Simulation summary

With r²SCAN, we obtain for a (101)-oriented surface of RuReO$_4$ (ruthenium rhenium oxide) (Pnc2) a surface energy per unit area of 1.66 J m⁻².
With r2SCAN+U+rVV10, we obtain for CoSnO$_4$ (cobalt tin oxide) (Pbcn) a maximum atomic magnetic moment μ$_{max}$ of 0.97 Bohr magnetons, a magnetization of 0.00 T and a ferromagnetic stabilization energy relative to the lowest competing magnetic order of -12 meV per magnetic atom.
With r²SCAN, we obtain for GeMo$_2$N$_4$ (Cm) (remark: the magnetic order is undecided) a magnetic moment per atom of 0.00 μB/atom.
Calculations on HfMn$_4$Si$_3$ (hafnium manganese silicide) (Cmcm) with r²SCAN yield a modulus of elasticity in shear of 98 GPa and an E-modulus of 237 GPa.
Calculations on Zr$_2$TiN$_4$ (zirconium titanium nitride) (Pnma) with r²SCAN yield a heat of formation of -1.69 eV per atom.
Calculations on NaRuO(PO$_4$) (C2/c) with r²SCAN yield a maximum atomic magnetic moment μ$_{max}$ of 0.74 Bohr magnetons, a magnetization of 0.00 T and a ferromagnetic stabilization energy relative to the lowest competing magnetic order of -154.1 meV per magnetic atom.
With r²SCAN, we obtain for SrMgIn2O5 (Pnma) a heat of formation of -2.24 eV per atom.
Calculations on LaSc$_2$N$_3$ (lanthanum scandium nitride) (Pm) with r²SCAN yield an average volume per atom of 15.2 Å^3/atom.
With r2SCAN+rVV10, we obtain for MnPdSb6 (Pn-3) a bulk modulus of 41 GPa.
With r²SCAN, we obtain for SiAs9 (C2/m) an average volume per atom of 54.5 Å^3/atom.
Calculations on Ti$_6$Mn$_{23}$ intermetallic (Fm$\bar{3}$m) with r²SCAN yield a stabilisation energy of non-collinear magnetic order with respect to the lowest-energy collinear order of 0.0 meV per magnetic atom, a stabilisation energy of non-collinear magnetic order at fixed crystal structure of 0.0 meV per magnetic atom, a noncoplanar energy gain ΔE vs. the lowest collinear or coplanar spin arrangement of 0.0 meV per magnetic atom, an E(trial's own order) − E(lowest order found, collinear or not) of 0.0 meV per magnetic atom, a net magnetic moment per magnetic atom with unconstrained spin directions of 1.16 Bohr magnetons and a net magnetization after relaxing the spin orientations of 0.75 T.
Calculations on BaCaPd$_2$O$_5$ (barium calcium palladium oxide) (Aem2) with r²SCAN yield a magnetic moment per atom of 0.00 μB/atom.
With a learned potential, on a structure that the potential relaxed and DFT didn't, we obtain for ordered Cs$_{0.5}$Li$_{0.5}$C (P4$_2$/mmc) a MLIP-relaxed volume (no DFT relaxation) of 29.03 Å^3/atom, an energy of formation ΔE$_f$ from a machine-learned interatomic potential at the geometry optimized with that potential rather than DFT of 0.084 eV per atom and a MLIP energy above competing phases (MLIP-relaxed structure, no DFT relaxation) of 173 meV atom⁻¹.
Calculations on RuIr$_3$ intermetallic (P6$_3$/mmc) with r²SCAN yield a heat of formation of 0.00 eV per atom.
With r2SCAN+rVV10, we obtain for Be$_9$Al$_2$SiC$_7$ (R3m) a magnetic moment per atom of 0.00 μB/atom.
With derived from DFT (r2SCAN), we obtain for Na2Se2O7 (Fdd2) a r²SCAN bandgap before the G₀W₀ correction of 4.11 eV.
With r2SCAN+rVV10, we obtain for Cr$_2$SiBi (P$\bar{1}$) a heat of formation of -0.07 eV per atom.
With r²SCAN, we obtain for ZrNb$_3$Fe$_8$ intermetallic (P$\bar{3}$m1) a modulus of elasticity in shear of 90 GPa and an E-modulus of 227 GPa.
Calculations on CoTe (cobalt(II) telluride) (P4/nmm) with r2SCAN+rVV10 yield a heat of formation of 0.01 eV per atom. When CoTe (NiAs type, P63/mmc) is measured, the formation enthalpy is -37.6 kJ/mol, or -0.195 eV/atom (298 K).
With HSE06 with spin-orbit coupling, we obtain for Zn2GaSbSe2 (P-3m1) a bandgap calculated using HSE06 with SOC of 0.00 eV.
With r²SCAN, we obtain for LiScMg2Cr4Si4 (P4/nmm) a heat of formation of -0.22 eV per atom.
With r²SCAN, we obtain for Ti$_5$Mn$_3$Co$_2$ intermetallic (R$\bar{3}$m) a bulk modulus of 197 GPa.
With r²SCAN, we obtain for Cr$_3$SiTe$_3$ (R$\bar{3}$m) a heat of formation of 0.13 eV per atom.
Calculations on CoCO3F (P-1) with r2SCAN+U+rVV10 yield an average volume per atom of 11.4 Å^3/atom.